Computed values

Task: estimate the r2SCAN result for Mn substituting for Al at the (211) twin boundary in θ-CuAl2 (segregant areal density 2.71 nm^-2) (remark: may include another fault beside the boundary).
Answer: minimum Mn-Al distance 2.62 angstrom, minimum Mn-Cu distance 2.64 angstrom, Bader charge of the Mn solute 0.41 e, solute-induced expansion normal to the boundary (relative to the clean boundary) 0.00 angstrom and magnetic moment of the Mn solute 3.70 μB